Within B2GP-PLYP-D3(BJ)//ωB97X-D3(BJ), the gas-phase dissociative ionization e⁻ + InMe(dmae) → In(dmae) + CH3⁺ + 2 e⁻ (dmae: 2-dimethylaminoethoxo) (remark: not checked against measurements) is found to have a reaction threshold energy from thermochemistry at 0 K of 10.43 eV.
the cleavage of the Sn–O bond by aqueous OH⁻ in the Sn(OH)3-OSn(OH)3 cluster model of SnO2 (2 extra explicit H2O, [etchant] = 1 M, hydrolysis pathway) was studied in r2SCAN-D4/SMD//B3LYP-D4 (remark: this method missed its lab check; the metal has fewer neighbors than in many solids, so may react far more easily than its film; the metal may hold too few waters; ωB97M-V's barriers on metals are below measured ones; forms with a further bridge, which can be much lower, were left out), where its activation free energy at 25 °C (largest rise from the reactants or any earlier minimum) equals 45.2 kJ/mol and its decadic logarithm of the Eyring–Polanyi rate per bond in s⁻¹ at 25 °C with etchant at 1 mol dm⁻³ equals 4.9.
Pt5ZnAs [#123] (r2SCAN-relaxed structure) was studied in r2SCAN+SOC + Boltzmann transport with a constant mean free path (remark: not checked against measurements), where its transverse ordinary magnetoresistance Δρ/ρ_0 (three-axis mean, B × mean free path = 100 T·nm) equals 1.2 %, its transverse ordinary magnetoresistance Δρ/ρ_0 (three-axis mean, B × mean free path = 1000 T·nm) equals 32 %, its orbital Δρ/ρ (B ∥ I, three-axis average, Bℓ = 100 T nm) equals 0.39 % and its orbital Δρ/ρ (B ∥ I, three-axis average, Bℓ = 1000 T nm) equals 12 %.
Within r2SCAN+rVV10, (cyclopentadienyl)tris(dimethylamido)hafnium adsorbed on a full inhibitor layer of 1,3-dimethylimidazol-2-ylidene (bound by IMe + H* → C5H9N2*; 0.8 per nm²) on amorphous HfO2 surface bearing 6.7 OH groups per nm² (lateral cell area: 1.19 nm²) (remark: it binds more strongly between the inhibitors; one patch of a glass that a learned potential made) is found to have a minimum interatomic distance between N of the adsorbed molecule and H of the substrate surface of 1.60 Å, a minimum interatomic distance between Hf of the adsorbed molecule and O of the substrate surface of 2.29 Å, a Δz of the precursor's Hf from the undisturbed layer's top heavy atom, positive above it of 2.1 Å and an adsorbate net charge from Bader analysis of 0.03 e.
the Si vacancy on the Si termination of C49-phase TiSi2(021) (non-reconstructed surface) was studied in DFT (r2SCAN) (remark: not checked against measurements; another, rearranged cut of this plane is lower; this ideal face wouldn't be stable in equilibrium), where its Vineyard prefactor for hopping along [100] equals 77 THz and its magnitude of the imaginary frequency at the saddle point, along [100] equals 3.7 THz.
a parallel bilayer of WS2 sliding from AbA BcB to AbA CaC stacking (under a vertical pressure of 8 GPa, sites lettered from the bottom, anions in capitals) was studied in optB86b-vdW (remark: the same calculation in r2SCAN+rVV10 missed its lab check; sensitive to the choice of valence shells), where its shear domain wall width (Frenkel-Kontorova model) equals 2.16 nm.
initially bare Au(100), after adsorbing 11.9 Br per nm² (1.34 nm² cell) was studied in r2SCAN+rVV10 (remark: a rebuilt layer, which a real surface needn't reach), where its n_bb,broken per simulation cell equals 36.
Within RPBE//rev-vdW-DF2, the reaction CHCHCHCCH* → CHCCHCHC* + H* on Ru(10-11) is found to have an activation barrier relative to the adsorbed reactant of 0.36 eV.
Within ωB97X-D3(BJ), gaseous Si(O)MeF⁻ (doublet, anion of: fluoro(methyl)oxosilicon) is found to have a Hirshfeld spin population on CH₃ of 0.14 and a Hirshfeld atomic spin population of fluorine of 0.05.
The band of the symmetric Mo-O stretch of O bonded to Mo (one mode per cell) at the reacting site after the step Si-H* + MoO2Cl2 → Si-MoO2Cl* + HCl on H-passivated Si(110) surface with one H bonded to each top-layer Si (lateral cell size 1.3 nm²) was studied in rev-vdW-DF2 (remark: not checked against measurements; the product may have lower forms), where its infrared intensity per cell for polarization perpendicular to the surface equals 13 km/mol.
The reaction O-H* + HfCl4 → O-HfCl3* + HCl at a full inhibitor layer of trimethoxy(phenyl)silane (bound by SiPh(OMe)3 + H* → SiC8H11O2* + CH4O; 2.1 per nm²), less one molecule per cell, on amorphous SiO2 surface bearing 4.1 OH groups per nm² (supercell area 1.45 nm², p_gas = 10 Pa) was studied in transition-state theory on HSE06-D3(BJ)//r2SCAN+rVV10 (remark: not checked against measurements; one patch of a glass that a learned potential made; the reference layer relaxed to a lower form; the slab has a lower form; with estimated vibrations), where its log10 of the site-normalised net rate (s⁻¹) at 150 °C, parallel reactions not considered equals 3.5, its log10 of the site-normalised net rate (s⁻¹) at 250 °C, parallel reactions not considered equals 4.1 and its log10 of the site-normalised net rate (s⁻¹) at 350 °C, parallel reactions not considered equals 4.0.
A surface Zn atom (bonded to 3 O, and to Cl of the adsorbate; 1.6 Å below the adsorbate-free surface's top heavy atom; one of 2 alike) beside reacted MoO2Cl2 (split into ClMoO2 (on Ga and O) and Cl (on Zn)) on bare a-InGaZnO4 (surface coverage 0.86 nm⁻²) was studied in r2SCAN+rVV10 (remark: one small patch, and a learned potential made the glass; other products may be lower), where its minimum bond distance r_min(Zn–O) equals 1.90 Å, its longest Zn–O bond length equals 2.04 Å and its surface–adsorbate Zn–Cl bond length equals 2.28 Å.
Hf-substituted InGaZnO4 (R3m, 11.1% of the In sublattice, 1.4×10²¹ cm⁻³) (crystalline, Ga and Zn in distinct layers, ordered neutral dopants, lattice constants fixed at pristine r2SCAN values, dopant site symmetry m, SOC neglected) was studied in DFT (r2SCAN) (remark: not checked against measurements), where its calculated energy gap of the pure host crystal equals 1.749 eV.
Within r2SCAN + transition-state theory with r2SCAN vibrations, ZrSi [#63] (stoichiometric composition) (remark: this method missed its lab check on diffusion in compounds; a lower path may exist) is found to have an Arrhenius activation energy of the b-axis net-transport diffusion coefficient (not the tracer one) of Si at 300 °C of 6.78 eV, a log10 D_Si (cm²/s) at 100 °C, ∥ b, net transport, not tracer of -90.4, a log10 D_Si (cm²/s) at 300 °C, ∥ b, net transport, not tracer of -58.5, a log10 D_Si (cm²/s) at 400 °C, ∥ b, net transport, not tracer of -49.7, a frequency factor D_0 of the silicon net-transport diffusivity (not the tracer value), b-axis direction of 10 cm²/s and a ΔV* for Si diffusion ∥ b (net transport, not tracer) of 2.05 atomic volumes.
Within rev-vdW-DF2, the band of the Mo-O stretch of OH bonded to Mo and Zn (mixed with the skeletal bend at Zn bonded to four O; bend of OH bonded to three Zn; one mode per cell) at the reacting site after the step O-H* + MoO2Cl2 → O-MoO2Cl* + HCl on hydroxylated wurtzite ZnO(0001) surface at a bridging OH coverage of 5.6 nm⁻² (lateral cell size 1.1 nm²) (remark: not checked against measurements; the slab has an unscreened polarization field; the product may have lower forms) is found to have an infrared intensity per cell for polarization perpendicular to the surface of 0.0 km/mol.
the aqueous cleavage of the Ge-Ge bond of Ge(GeH3)(OH)2-GeH3 (a cluster model of germanium) by water (3 further explicit waters, in pure water, associative path) was studied in ωB97M-V/C-PCM//B3LYP-D4 (remark: this method missed its lab check; in ωB97M-V/SMD it lies below a neighboring minimum, so is no barrier from that side), where its free energy of TS1 (Ge–O formation with H transfer) relative to the isolated reactants at 25 °C equals 98.9 kJ/mol and its ΔG‡ of TS3 (step with 2 H transfers) with respect to the separated reactants at 25 °C equals 134.3 kJ/mol.
A Si atom (bonded to 3 O at 1.62 to 1.65 Å; 1.4 Å from the defect's centre; 4.0 Å into the amorphous SiO2 from the interface at the Ga face (0001) of GaN) at an O vacancy (charge 0; 3.6 Å into the amorphous SiO2 from the interface at the Ga face (0001) of GaN) in a stack of slab of GaN with SiO2-covered polar faces was studied in hybrid DFT (HSE06) (remark: one small model of the interface), where its ground-state intrinsic atomic orbital (IAO) charge on the silicon atom equals 1.38 e.
Within r2SCAN-D4//ωB97X-D3(BJ), the gas-phase dissociative electron attachment e⁻ + BH(OtBu) → BH + OtBu⁻ (remark: not checked against measurements) is found to have a reaction threshold energy from thermochemistry at 0 K of 3.77 eV.
Within ωB97X-D3(BJ), gaseous IrO2⁺ (singlet, cation of: iridium dioxide) is found to have a stockholder (Hirshfeld) charge on Ir of 1.13 e and a Hirshfeld net atomic charge on each oxygen of -0.07 e.
Within r2SCAN+rVV10, ZnMe2 adsorbed on bare Ge(100), with buckled dimers (p(2×2)) (coverage 0.78 per nm², intact) (remark: at best metastable, as a reacted form is lower in r2SCAN+rVV10) is found to have a smallest interatomic distance between non-bonded adsorbate Zn and surface Ge atoms of 3.38 Å and a largest change in zinc-carbon bond length on adsorption of 0.013 Å.
A B atom occupying a N lattice site in ordered Ga0.125Al0.875N [#8] (ordered alloy, Wyckoff position 4b coordinated by 3 Al and 1 Ga atoms at 1.90 Å on average) was studied in DFT (r2SCAN) (remark: this charge state isn't settled), where its Q_Bader(B), q = +4 equals 2.18 e, its Q_Bader(B), q = +1 equals -1.52 e, its Q_Bader(B), q = 0 equals -1.93 e, its Q_Bader(B), q = -1 equals -2.41 e and its Q_Bader(B), q = -2 equals -2.88 e.
Within ωB97M-V/SMD//B3LYP-D4, the first transition state in the aqueous cleavage of the Ge-F bond of Ge(OH)3-F by water (3 further explicit waters, in pure water, associative path; at this point: Ge-O forms) is found to have a Ge–F(leaving group) Wiberg bond index of 0.60, a partial charge on the central Ge from IAO population analysis of 1.82 e, an intrinsic atomic orbital (IAO) charge of the departing fluorine of -0.59 e and a Ge-O WBO (bond being formed) of 0.08.
Within rev-vdW-DF2, the OH adlayer on the Al-terminated Al3Ti(110) surface (simulation cell of 1.4 nm² in the surface plane) (remark: not checked against measurements; the surface itself rearranges; lies above a mixture of thinner and denser layers in rev-vdW-DF2) is found to have an average formation energy per adsorbate at a coverage of 6.4 nm⁻², relative to gas-phase H2O and H2 of -1.36 eV and an average formation energy per adsorbate at a coverage of 8.6 nm⁻², relative to gas-phase H2O and H2 of -1.38 eV.
the third transition state in the aqueous cleavage of the In-N bond of In(OH)2(H2O)-NHIn(OH)2(H2O) (a cluster model of InN) by H3PO4 (3 further explicit waters, etchant at 1 mol/L, a path on which the metal first binds the new group; at this point: In-N breaks and H transfer) was studied in B3LYP-D4/C-PCM, where its In–N(leaving group) distance equals 3.021 Å and its magnitude of the imaginary frequency ν‡ equals 143 cm-1.
Within DFT (r2SCAN), interstitial hydrogen near the interface of a HfO2/SiO2 stack on Si0.5Ge0.5(001) strained to the Si lattice (6.7 Å into the Si0.5Ge0.5 from interface 1, the upper (001) face of Si0.5Ge0.5 against SiO2, bonded to 1 Ge + 1 Si at charge +1, bonded to 1 Si at charge -1) (remark: one site in one model; one charge is only metastable; the same calculation in HSE06 missed its lab check) is found to have a 0/-1 CTL relative to the Si0.5Ge0.5 VBM of -0.13 eV.
Within r2SCAN ΔSCF, a N-site vacancy in hexagonal BN (at the measured lattice, charge -1, atom: B with 2 N at 1.57 Å and 2 B at 2.03 to 2.06 Å, 1.1 Å from the defect) (remark: such values missed their lab check, which had only other elements) is found to have a B 1s core-level shift (CLS) referenced to the ideal bulk crystal of -1.91 eV, an initial-state B 1s binding-energy shift with respect to the pristine crystal of -0.62 eV and a final-state contribution to the B 1s core-level shift relative to the perfect crystal of -1.29 eV.
RuAl [#221] (under (112)[11-1] shear, all other stress components relaxed) was studied in DFT (r2SCAN) (remark: run without spin, though a magnetic state lies lower at the highest stress; past the first instability in r2SCAN), where its true shear stress τ at γ = 21% equals 20.2 GPa, its true shear stress τ at γ = 24.5% equals 21.2 GPa, its true shear stress τ at γ = 26.5% equals 21.4 GPa, its true shear stress τ at γ = 28% equals 21.3 GPa and its true shear stress τ at γ = 31.5% equals 20.4 GPa.
the product complex of the gas-phase protolysis Rh(Me-amd)(CO)2 + HCl → RhCl(CO)2 + HMe-amd (singlet; HMe-amd: N,N'-dimethylacetamidine, Me-amd: N,N'-dimethylacetamidinate) was studied in ωB97M-V//ωB97X-D3(BJ) (remark: not checked against measurements), where its enthalpy change from the free reactants at 298 K equals -135.2 kJ/mol.
Cl-atom loss on electron ionization of gaseous VOCl3 (products: VOCl2⁺ + Cl + 2 e⁻) was studied in ωB97M-V//ωB97X-D3(BJ) (remark: not checked against measurements), where its reaction threshold energy from thermochemistry at 0 K equals 13.14 eV.
Within transition-state theory on RPBE//r2SCAN+rVV10, the reaction SiHCl3(g) → SiCl3* + H* (dissociative adsorption; SiCl3 goes to the C atom and H to the Si atom) at an atom of a step's edge and a top atom bonded to it (bare Si and bare C) on otherwise H-covered 4H-SiC(000-1) with bilayer steps (2.62 nm² cell) (remark: r2SCAN+rVV10 missed its lab check on barriers) is found to have a log10 of the reaction rate per free site in s⁻¹ from the gas at 1 Torr and 1100 °C of -0.4, a log10 of the reaction rate per free site in s⁻¹ from the gas at 1 Torr and 1350 °C of -0.1 and a log10 of the reaction rate per free site in s⁻¹ from the gas at 1 Torr and 1600 °C of 0.2.
YRh2Si2 [#139] (monocrystalline with (100) top facet, current flow along [010], zero surface specularity) was studied in r2SCAN + a Boltzmann size-effect model (remark: not checked against measurements; its bulk resistivity comes from a calculation that missed its lab check), where its 295 K resistivity of a square nanowire, 5 nm × 5 nm cross-section equals 70.5 μΩ-cm, its 295 K resistivity of a square nanowire, 10 nm × 10 nm cross-section equals 48.4 μΩ-cm and its 295 K resistivity of a square nanowire, 20 nm × 20 nm cross-section equals 36.7 μΩ-cm.
the aqueous equilibrium [Fe(CN)3(H2O)3] + CN⁻ ⇌ [Fe(CN)4(H2O)2]⁻ + H2O (ligand, in any protonation state: cyanide) was studied in ωB97M-V/SMD//B3LYP-D4 with no outer waters (remark: this method missed its lab check; the method's mean absolute error on like measurements is 8.1 log units), where its log10 of the stability constant at 25 °C equals 13.9 and its ΔG°_rxn(25 °C) equals -79.3 kJ/mol.